DFT results

## tetragonal CaCu2AlS4 (space group I-42m), on the lattice of CaAg2AlS4
r²SCAN results
mean nearest-neighbor separation: 2.430 Å
average Cu-site bond length (4 nearest neighbors): 2.520 Å

## β-Li3Sb, +2.4% shear strain between [110] and [001]
HSE results
mean nearest-neighbor separation: 2.787 Å
smallest first-neighbour distance of antimony: 2.786 Å
d_max from Sb to its first coordination shell: 2.856 Å

## Mg2NiGa3 (space group Pmm2), on the lattice of Mg2PdGa3
r²SCAN results
mean nearest-neighbor separation: 2.572 Å
average Ni-site bond length (11 nearest neighbors): 2.807 Å

## trigonal TiMoS2Te2 (space group P3m1), +3% shear strain between [11-20] and [0001]
r2SCAN+D3(BJ) results
mean nearest-neighbor separation: 2.523 Å
smallest first-neighbour distance of molybdenum: 2.444 Å
d_max from Mo to its first coordination shell: 2.721 Å

## Au2CdI4 (space group I-42m), on the lattice of Ag2CdI4
HSE results
mean nearest-neighbor separation: 2.828 Å
average Au-site bond length (4 nearest neighbors): 2.827 Å

## trigonal Ce2O2Se (space group P-3m1), on the lattice of Ce2O2S
GGA-PBEsol results
mean nearest-neighbor separation: 2.424 Å
average Se-site bond length (6 nearest neighbors): 2.951 Å

## hexagonal ZrNbSiC (space group P-6m2), on the lattice of ZrNbAlC
r²SCAN results
mean nearest-neighbor separation: 2.420 Å
average Si-site bond length (12 nearest neighbors): 3.053 Å

## rhombohedral AlB (space group R-3m), on the lattice of MgB
r²SCAN results
mean nearest-neighbor separation: 2.147 Å
average Al-site bond length (6 nearest neighbors): 2.518 Å